DFT results

1. 6H-SiC in #186, started as P63mc: DFT (r2SCAN) ρ$_{calc}$ 3.225 g cm⁻³, mean NN distance 1.885 Å, a-axis lattice constant 3.078 Å, unit-cell parameter c 15.10 Å, shortest interatomic distance involving Si 1.884 Å; vs experimental value: density = 3210 kg/m³, or 3.21 g/cm³ (6H, 300 K), a = 3.073, c = 15.118 Å (hexagonal)